Computed values

Task: estimate the r²SCAN+D3(BJ) result for Zr$_{3}$S$_{2}$Te$_{3}$Se (P1).
Answer: excess enthalpy over a mechanical mixture of R3 Zr$_{3}$S$_{2}$Se$_{4}$ and R3 Zr$_{3}$S$_{2}$Te$_{4}$ 4.349 meV per atom